Calculated properties

AlZnLa3SeS6 (P6_3, #173) by r2SCAN+rVV10 => ΔEf -1.99 eV atom⁻¹
V3Gd4O4Se5 (R-3m, #166) by r2SCAN meta-GGA => total magnetic moment per atom 0.00 Bohr magnetons per atom
(001) ZnY2Te4 surface (Pnma, #62) by r2SCAN meta-GGA => surface energy σ 0.46 J/m2
(101) Al13Ti7 surface (Pmmm, #47) by r2SCAN meta-GGA => surface energy σ 1.97 J/m2
Pa3LiO8 (Pm-3m, #221), gap: HSE06, wavelength: 589, thickness: 500 by r2SCAN with independent particles and HSE06's gap, where absorption reaches 1 per μm (remark: by direct transitions alone, 0.70 eV above the indirect gap) => photon energy at which the absorption coefficient reaches 1 μm⁻¹ 4.77 eV
(021) MnMg3O4 surface (Cmmm, #65) by r2SCAN+U => surface energy σ 0.97 J/m2
HfIn30MnO48 (R-3, #148) by r2SCAN meta-GGA (remark: the magnetic order is undecided) => total magnetic moment per atom 0.06 Bohr magnetons per atom
(100) La2Te2O7 surface (Fd-3m, #227) by band alignment in G0W0 (on r2SCAN's bands) (remark: a learned potential puts a cut that couldn't be used 0.17 J/m² lower; the crystal distorts in a learned potential) => IP (G0W0) 4.14 eV, one-shot GW electron affinity at the most stable facet 1.49 eV